shorted capacitor of wurtzite Al0.67Sc0.33N (0001) on Pt(111) and under Ti(0001), 8 cation planes thick, ordered alloy with zigzag chains of the rarer cation, fcc Pt and hcp Ti strained to fit the film, single domain, polarized away from the top interface, planes counted from the interface that the polarization points away from; r2SCAN+rVV10 (remark: not checked against measurements; an electrode reconstructed; an interface reacted); PDOS of cation plane 7 at the Fermi level: 0.010 per eV per cation; PDOS of cation plane 8 at the Fermi level: 0.020 per eV per cation
shorted FeCAP made of (001)-oriented Pca21 Hf0.5Zr0.5O2 and Cr(110) electrodes, 8 cation planes thick, ordered alloy, bcc Cr strained to fit the film, abrupt single-domain model, polarization counted from cubic fluorite, planes counted from the interface that the polarization points away from; r2SCAN+rVV10 (remark: not checked against measurements; the electrode is strained by up to 5.4%); PDOS of cation plane 7 at the Fermi level: 0.0078 per eV per cation; PDOS of cation plane 8 at the Fermi level: 0.17 per eV per cation
shorted FeCAP made of (001)-oriented Pca21 Hf0.5Zr0.5O2 and (111)-oriented, nitrogen-terminated TiN electrodes, 8 cation planes thick, ordered alloy, rock-salt TiN strained to fit the film, abrupt single-domain model, polarization counted from cubic fluorite, with 1 O added for each outermost cation at its top interface, polarized toward the top interface, planes counted from the interface that the polarization points away from; r2SCAN+rVV10 (remark: not checked against measurements; an electrode reconstructed); PDOS of cation plane 7 at the Fermi level: 4.1e-05 per eV per cation; PDOS of cation plane 8 at the Fermi level: 0.00045 per eV per cation
shorted FeCAP made of (001)-oriented Pca21 Hf0.5Zr0.5O2 and (100)-oriented, oxygen-terminated IrO2 electrodes, 8 cation planes thick, ordered alloy, rutile IrO2 strained to fit the film, abrupt single-domain model, polarization counted from cubic fluorite, with 1 O added for each outermost cation at its top interface, polarized away from the top interface, planes counted from the interface that the polarization points away from; r2SCAN+rVV10 (remark: not checked against measurements; the film became distorted at an interface); PDOS of cation plane 7 at the Fermi level: 0.0027 per eV per cation; PDOS of cation plane 8 at the Fermi level: 0.046 per eV per cation
capacitor at V = 0 (film: wurtzite Al0.67Sc0.33N (0001), both electrodes: TiN (111) with Ti termination), 8 cation planes thick, ordered alloy with zigzag chains of the rarer cation, rock-salt TiN strained to fit the film, abrupt single-domain model, polarized from bottom to top, with one N vacancy in the outermost layer at the bottom interface, one per 55 Å², neutral cell, planes counted from the interface that the polarization points away from; r2SCAN+rVV10 (remark: not checked against measurements; the electrode is strained by up to 5.6%); PDOS of cation plane 7 at the Fermi level: 0.0060 per eV per cation; PDOS of cation plane 8 at the Fermi level: 0.022 per eV per cation
a shorted capacitor of polar (Pca21) ZrO2 (001) between Ti-ended TiN(111) electrodes, 8 cation planes thick, rock-salt TiN strained to fit the film, abrupt single-domain model, polarization counted from cubic fluorite, with 1/2 O removed for each outermost cation at its top interface, polarized toward the top interface, planes counted from the interface that the polarization points away from; r2SCAN+rVV10 (remark: not checked against measurements); PDOS of cation plane 7 at the Fermi level: 0.17 per eV per cation; PDOS of cation plane 8 at the Fermi level: 0.43 per eV per cation
shorted FeCAP made of (001)-oriented Pca21 ZrO2 and Mo(110) electrodes, 8 cation planes thick, bcc Mo strained to fit the film, abrupt single-domain model, polarization counted from cubic fluorite, with 1/2 O removed and 1/2 N added for each outermost cation at its top interface, polarized away from the top interface, planes counted from the interface that the polarization points away from; r2SCAN+rVV10 (remark: not checked against measurements); PDOS of cation plane 7 at the Fermi level: 0.0070 per eV per cation; PDOS of cation plane 8 at the Fermi level: 0.14 per eV per cation
short-circuited thin-film capacitor of (001)-oriented P4mm PbTiO3 contacted by the RuO2 planes of two SrRuO3(001) electrodes, 17 cation layers, PbO-terminated, cubic perovskite SrRuO3 electrodes clamped to the film's in-plane lattice, abrupt interfaces, single-domain state, Ca-terminated top interface (all outermost film cations replaced), downward polarization, planes counted from the top interface (the one P points away from); r2SCAN+rVV10 (remark: not checked against measurements); PDOS of cation plane 7 at the Fermi level: 2.8e-06 per eV per cation; PDOS of cation plane 8 at the Fermi level: 6.1e-07 per eV per cation; PDOS of cation plane 9 at the Fermi level: 2.8e-07 per eV per cation; PDOS of cation plane 10 at the Fermi level: 1.8e-06 per eV per cation; PDOS of cation plane 11 at the Fermi level: 9.2e-07 per eV per cation; PDOS of cation plane 12 at the Fermi level: 4.4e-05 per eV per cation